According to DFT (r2SCAN), the (110) surface plane of SrMg3Cu (P21/m) (d_slab = 8.1 Å) has an average nearest-neighbor distance of 2.801 Å, a film thickness (nucleus to nucleus) of 6.845 Å and a minimum nearest-neighbour distance of 2.620 Å.

At the DFT (r2SCAN) level, the (010) surface plane of ZrTiNbN3 (C2/c) (d_slab = 14.0 Å) shows an average nearest-neighbor distance of 2.129 Å, a film thickness (nucleus to nucleus) of 12.47 Å and a minimum nearest-neighbour distance of 2.020 Å.

According to DFT (r2SCAN), the (010) surface plane of ordered In0.25Ga0.25Al0.5N (C2/m) (d_slab = 4.5 Å) has an average nearest-neighbor distance of 2.028 Å, a film thickness (nucleus to nucleus) of 3.397 Å and a minimum nearest-neighbour distance of 1.936 Å.

According to DFT (PBEsol), the (11-20) surface of Ga5N2PAs2 (R3m) (5.5 Å film) has an average nearest-neighbor distance of 2.140 Å, a film thickness (nucleus to nucleus) of 4.578 Å and a minimum nearest-neighbour distance of 1.868 Å.

According to hybrid DFT (HSE06), the (100) surface plane of CsAc2F7 (Cmmm) (d_slab = 3.9 Å) has an average nearest-neighbor distance of 2.435 Å, a film thickness (nucleus to nucleus) of 3.042 Å and a minimum nearest-neighbour distance of 2.244 Å.

According to r²SCAN+rVV10, a 2D sheet of NbW4S8Se2 (Cm) (2L) has an average nearest-neighbor distance of 2.424 Å, a thickness d from the bottommost to the topmost atom of 9.679 Å and an average interlayer distance d of 6.211 Å.

According to DFT (PBEsol), a slab cut parallel to the (110) plane of CaPdBi (≈7 Å thick, Ca → Y substitution at the outermost Ca sites) has an average nearest-neighbor distance of 2.818 Å, a thickness d from the bottommost to the topmost atom of 4.995 Å and a substituent–host NN distance in the slab of 2.797 Å.

At the hybrid DFT (HSE06) level, the (110) surface of ZrMoO4 (I41/amd) (8.8 Å film) shows an average nearest-neighbor distance of 2.072 Å, a film thickness (nucleus to nucleus) of 7.112 Å and a minimum nearest-neighbour distance of 1.994 Å.

According to DFT (r2SCAN), the (010) surface of Ca2PtAu (Amm2) (7.8 Å film) has an average nearest-neighbor distance of 2.823 Å, a film thickness (nucleus to nucleus) of 5.881 Å and a minimum nearest-neighbour distance of 2.757 Å.

At the DFT (PBEsol) level, a slab cut parallel to the (111) plane of TiAl3 (≈9 Å thick, Al → Rh substitution at the outermost Al sites) shows an average nearest-neighbor distance of 2.564 Å, a thickness d from the bottommost to the topmost atom of 6.877 Å and a substituent–host NN distance in the slab of 2.529 Å.

At the DFT (r2SCAN) level, the (10-10) surface plane of BaPd2Au (R-3m) (d_slab = 6.7 Å) shows an average nearest-neighbor distance of 2.744 Å, a film thickness (nucleus to nucleus) of 5.207 Å and a minimum nearest-neighbour distance of 2.634 Å.

At the DFT (r2SCAN) level, the (101) surface of Ti3MoRu2 (P4/mmm) (11.6 Å film) shows an average nearest-neighbor distance of 2.589 Å, a film thickness (nucleus to nucleus) of 10.39 Å and a minimum nearest-neighbour distance of 2.485 Å.

According to DFT (PBEsol), a slab cut parallel to the (100) plane of MoIr8 (approximately 8 Å thick, {110} in cubic notation, with palladium replacing the outermost iridium) has an average nearest-neighbor distance of 2.631 Å, a thickness d from the bottommost to the topmost atom of 6.742 Å and a substituent–host NN distance in the slab of 2.620 Å.

According to DFT (PBEsol), the (001) surface plane of SrMgGe3 (Cmcm) (d_slab = 4.0 Å) has an average nearest-neighbor distance of 2.665 Å, a film thickness (nucleus to nucleus) of 2.366 Å and a minimum nearest-neighbour distance of 2.453 Å.

At the DFT (r2SCAN) level, the (100) surface plane of Hf2Co2Au (P4/mbm) (d_slab = 10.4 Å) shows an average nearest-neighbor distance of 2.570 Å, a film thickness (nucleus to nucleus) of 8.926 Å and a minimum nearest-neighbour distance of 2.472 Å.

According to DFT (r2SCAN), the (11-20) surface of Zr4SnC2Sb (P-6m2) (8.4 Å film) has an average nearest-neighbor distance of 2.415 Å, a film thickness (nucleus to nucleus) of 7.734 Å and a minimum nearest-neighbour distance of 2.174 Å.

According to DFT (r2SCAN), the (101) surface plane of Zr3PdZn2 (P4/mmm) (d_slab = 12.5 Å) has an average nearest-neighbor distance of 2.786 Å, a film thickness (nucleus to nucleus) of 12.23 Å and a minimum nearest-neighbour distance of 2.715 Å.

At the DFT (PBEsol) level, a slab cut parallel to the (010) plane of MgTiAu4 (film thickness ca. 9 Å, Miller indices {001} in the underlying tetragonal lattice, Ag substitution at the outermost Au positions) shows an average nearest-neighbor distance of 2.757 Å, a thickness d from the bottommost to the topmost atom of 7.336 Å and a substituent–host NN distance in the slab of 2.806 Å.

According to DFT (PBEsol), a slab cut parallel to the (110) plane of TiW2Mn (≈9 Å thick, Ti → Nb substitution at the outermost Ti sites) has an average nearest-neighbor distance of 2.566 Å, a thickness d from the bottommost to the topmost atom of 6.679 Å and a substituent–host NN distance in the slab of 2.664 Å.

At the DFT (r2SCAN) level, the (11-20) surface plane of TlO3Cl (R3m) (d_slab = 11.9 Å) shows an average nearest-neighbor distance of 1.765 Å, a film thickness (nucleus to nucleus) of 11.12 Å and a minimum nearest-neighbour distance of 1.482 Å.

At the DFT (PBEsol) level, the (100) surface plane of GdOs2Si2 (I4/mmm) (d_slab = 6.2 Å) shows an average nearest-neighbor distance of 2.510 Å, a film thickness (nucleus to nucleus) of 4.229 Å and a minimum nearest-neighbour distance of 2.321 Å.

According to DFT (r2SCAN), the (001) surface of VAu8 (I4/mmm) (8.0 Å film) (remark: not the ground state) has an average nearest-neighbor distance of 2.844 Å, a film thickness (nucleus to nucleus) of 6.051 Å and a minimum nearest-neighbour distance of 2.800 Å.

According to DFT (r2SCAN), the (100) surface plane of RhGeTe (Pbca) (d_slab = 9.5 Å) has an average nearest-neighbor distance of 2.464 Å, a film thickness (nucleus to nucleus) of 8.194 Å and a minimum nearest-neighbour distance of 2.328 Å.

According to DFT (r2SCAN), the (110) surface plane of Zr3Te (P4/mmm) (d_slab = 5.2 Å) has an average nearest-neighbor distance of 2.944 Å, a film thickness (nucleus to nucleus) of 3.592 Å and a minimum nearest-neighbour distance of 2.895 Å.

At the DFT (PBEsol) level, the (010) surface plane of CuVO3 (Cm) (d_slab = 6.3 Å) shows an average nearest-neighbor distance of 1.716 Å, a film thickness (nucleus to nucleus) of 5.292 Å and a minimum nearest-neighbour distance of 1.650 Å.

According to DFT (PBEsol), the (010) surface of Cr2Pd6Ni (Fmmm) (11.1 Å film) (remark: not the ground state) has an average nearest-neighbor distance of 2.545 Å, a film thickness (nucleus to nucleus) of 9.044 Å and a minimum nearest-neighbour distance of 2.508 Å.

According to r²SCAN+D3(BJ), a 2D sheet of AsP (R-3m) (number of layers: 1) has an average nearest-neighbor distance of 2.366 Å, a thickness d from the bottommost to the topmost atom of 1.301 Å and an a-axis length of 3.423 Å.

At the DFT (PBEsol) level, the (110) surface of ThPo2Br2 (C2/m) (11.8 Å film) shows an average nearest-neighbor distance of 2.934 Å, a film thickness (nucleus to nucleus) of 12.45 Å and a minimum nearest-neighbour distance of 2.709 Å.

At the DFT (PBEsol) level, the (110) surface of BaScAuTe3 (Cmcm) (4.2 Å film) shows an average nearest-neighbor distance of 2.791 Å, a film thickness (nucleus to nucleus) of 2.874 Å and a minimum nearest-neighbour distance of 2.627 Å.

According to DFT (PBEsol), a (001) film of CeTeCl (about 8 Å thick, with S for the outermost Te) has an average nearest-neighbor distance of 3.019 Å, a thickness d from the bottommost to the topmost atom of 5.283 Å and a substituent–host NN distance in the slab of 3.195 Å.

According to DFT (PBEsol), a slab cut parallel to the (001) plane of RuNiSi (thickness t ≈ 10 Å (ordered-cell indices), Co substitution at the outermost Ni sites) has an average nearest-neighbor distance of 2.328 Å, a thickness d from the bottommost to the topmost atom of 9.417 Å and a substituent–host NN distance in the slab of 2.215 Å.

At the DFT (r2SCAN) level, the (110) surface plane of ordered Ta2W2.5Mo0.5 (P4/mmm) (d_slab = 4.5 Å) shows an average nearest-neighbor distance of 2.641 Å, a film thickness (nucleus to nucleus) of 2.216 Å and a minimum nearest-neighbour distance of 2.557 Å.